Computed values

SevenNet-0 (machine-learned potential) gives a 2D sheet of ordered Sn0.75Ge0.25C (remark: doubtful: the cell and its end members may not have kept one structure) a mixing enthalpy ΔH_mix with respect to GeC and SnC in the same 2D structure of 9.365 meV atom⁻¹.